{"compound": "SnN2Se2", "space_group": "C2/m", "method": "r2SCAN+rVV10", "nearest neighbours (N–N) [Å]": 1.09, "nearest neighbours (Sn–Se) [Å]": 2.71}
{"compound": "HfIr2", "space_group": "I4_1/amd", "method": "DFT (r2SCAN)", "nearest neighbours (Hf–Ir) [Å]": 2.73}